Calculated properties

DFT (r2SCAN) run on Hf1 Sn2 in No. 63, +4.5% shear, axes [001] and [010] finished: nearest-neighbor distance averaged over all atoms = 2.937 Å, shortest Hf–X distance (X in the first shell) = 2.972 Å, longest Hf bond length in the first coordination shell = 3.367 Å
DFT (r2SCAN) run on Nb1 Ni1 Si1 in No. 44 finished: formation energy per atom = -0.69 eV/atom
DFT-LDA run on WIr2 in C2/m finished: atomic volume = 14.3 Å³/atom
hybrid DFT (HSE06) run on Ag2CdGeO3Se in Cm finished: calculated min. direct gap = 0.843 eV
GW (G₀W₀@r2SCAN) run on Ga8TeSe4S3 in P3m1 finished: calculated bandgap = 1.49 eV
HSEsol run on Al1 Ga2 Mn6 in No. 12 finished: calculated bandgap = 0.00 eV
DFT (PBEsol) run on Al5PAs3Sb in C222, C2 order with 40% unlike pairs finished: hole eff. mass (directional harmonic avg.) = 0.249 mₑ, Hill-averaged shear modulus G_H = 37.84 GPa, aggregate Young's modulus Y (VRH) = 96.18 GPa, highest Γ-point phonon frequency of the simulation cell = 412.9 1/cm, Voigt-Reuss-Hill Poisson ratio ν_VRH = 0.271, empirically estimated Vickers hardness = 5.714 GPa
DFT (r2SCAN) run on B1 Cu1 Hg1 Se4 Zn1 in No. 82 finished: atomic volume = 21.0 Å³/atom